formula	space group	system	functional	N(E) within ~0.2 eV of EF [states/eV per atom]
Co2 Ge2 Sc1 Zn1	P-3m1, trigonal	(11-20) slab, 4.0 Å slab	r2SCAN	0.754